First-principles data

compound; symmetry; case; theory; remark; result
gaseous ZrFCl2; -; name: dichlorofluorozirconium; ωB97M-V//ωB97X-D3(BJ); not checked against measurements; "adiabatic ionization energy 7.91 eV; vertical electron affinity 1.20 eV"
amorphous SiO2 surface with an OH density of 4.1 nm⁻²; -; reaction O-H* + Si2Cl6 → O-SiCl3* + SiHCl3, 1.45 nm² supercell; ωB97M-V//r2SCAN+rVV10; "r2SCAN+rVV10 missed its lab check on barriers; a lower path may exist; one patch of a glass that a learned potential made; the slab has a lower form"; "activation barrier (from the adsorbed state) 1.78 eV; transition-state energy (relative to the separated reactants) 0.94 eV"
monoclinic hafnium oxide; P2_1/c, monoclinic; pair made of Hf-site La and an O vacancy, charge -2, spin 1/2, on the O site with 3 Hf at a mean 2.08 Å, about C1 symmetry, nucleus: O with 4 Hf at 2.15 to 2.31 Å, 3.96 Å from the atom with the most spin; r2SCAN on HSE06 geometries; in a test radical the isotropic part was over 25% off the all-electron value; "isotropic ¹⁷O hyperfine coupling a -8.50 MHz; axial ¹⁷O hyperfine coupling b (A∥ = a + 2b) -1.85 MHz"
amorphous phase of In-Ga-Zn-O with 2:1:2 cation stoichiometry; -; "In atom (neighbours O at 2.06, 2.15, 2.19, 2.19, 2.33 and 2.60 Å; nearest metal Ga at 3.02 Å; 4.52 Å from the defect) at an O vacancy (charge +1; the missing O was bonded to 3 In and 1 Ga; nearest metals Ga at 1.8 Å, In at 2.4 Å, In at 2.4 Å, In at 2.5 Å and Ga at 3.6 Å)"; r2SCAN; "a learned potential made the glass; this form is never the stable one in HSE06"; "net s spin on the atom (in its PAW sphere) 0.003 electrons; net p spin on the atom (in its PAW sphere) 0.000 electrons; net d spin on the atom (in its PAW sphere) 0.000 electrons"
CH2CH on Si-terminated hexagonal MoSi2(10-11); -; -; rev-vdW-DF2; this method missed its lab check; formation energy (against CH4(g) and H2(g)) 1.48 eV
monoclinic P21/c HfO2 with 6.25% cation-site Al doping and 1.56% of O sites vacant for charge compensation; -; Hf30Al2O63 SQS supercell, one configuration, matched to the polar phase's (111) plane at +3% biaxial strain, own lowest-energy orientation; LDA; not checked against measurements; "mean static permittivity (at fixed strain) 19.4; static permittivity normal to the film (at fixed strain, with its long axis at about 55° to the film's normal, its twofold axis at about 55° to the film's normal and the normal within its obtuse angle) 18.0; mean optical permittivity 5.00; lowest principal static permittivity (at fixed strain) 15.7; middle principal static permittivity (at fixed strain) 19.3; highest principal static permittivity (at fixed strain) 23.2"
an O vacancy near the interface of amorphous SiO2 on amorphous InGaZnO4; -; 2.2 Å into the amorphous InGaZnO4 from interface 1; HISS; "one site in one model; shallow levels aren't counted; a lower structure may be missing"; "stable charge with the Fermi level at the VBM of amorphous InGaZnO4 2 e; stable charge with the Fermi level at the CBM of amorphous InGaZnO4 0.00 e"
adlayer of NbCp on Si-terminated NbSi2(10-12); -; surface cell area 2.05 nm²; rev-vdW-DF2; "the surface itself rearranges; lies above a mixture of thinner and denser layers in rev-vdW-DF2"; "work function (4.4 per nm²) 3.70 eV; mean Bader charge per adsorbate (4.4 per nm²) 0.44 e"
gaseous TeCl; -; name: tellurium monochloride; ωB97X-D3(BJ); -; "Hirshfeld charge on the Te atom 0.13 e; Hirshfeld charge on the Cl atom -0.13 e; Hirshfeld spin population on the Te atom 0.90; Hirshfeld spin population on the Cl atom 0.10"
Y-substituted AlN in the zinc blende structure, with an Y cation site fraction of 41.7%; -; fully relaxed, single Al28Y20N48 SQS; LDA; not checked against measurements; energy relative to the wurtzite phase 101.1 meV per formula unit
tantalum nitride; P-6m2, hexagonal; Mo_i migration; HSE06 on r2SCAN geometries; "not checked against measurements; a lower, disordered structure isn't counted; a lower path may be missing; a hybrid on so coarse a k-mesh is unreliable in a metal"; migration barrier (within the (001) plane) 2.26 eV
clean Si(001)-(2×1) surface with one P substituted just below the reaction site; -; reaction AsH3(g) → AsH2* + H* (dissociative adsorption) at the two atoms of one dimer (bare Si and bare Si), 2.36 nm² surface cell; transition-state theory on rev-vdW-DF2//r2SCAN+rVV10; "r2SCAN+rVV10 missed its lab check on barriers; a lower path may exist; the adsorbed state is at another site"; "log10 of the rate constant of crossing the barrier in s⁻¹ (from the adsorbed state, 400 °C) 8.3; log10 of the rate constant of crossing the barrier in s⁻¹ (from the adsorbed state, 600 °C) 9.2; log10 of the rate constant of crossing the barrier in s⁻¹ (from the adsorbed state, 800 °C) 9.8; log10 of the rate constant of crossing the barrier in s⁻¹ (from the adsorbed state, 1000 °C) 10.2"